With r2SCAN meta-GGA, we obtain for cubic TaS$_2$ (Pa$\bar{3}$, no. 205) (remark: doubtful: it includes the strain energy of another functional's geometry) a relative energy vs. the 2H polytype of 422.2 meV per atom.
Calculations on WS2 (P-3m1) with DFT-LDA (remark: doubtful: it includes the strain energy of another functional's geometry) yield a relative energy vs. the 2H polytype of 295.1 meV per atom.
Calculations on WTe2 (Pnma) with r2SCAN meta-GGA (remark: doubtful: it includes the strain energy of another functional's geometry) yield a relative energy vs. the 2H polytype of -33.64 meV per atom.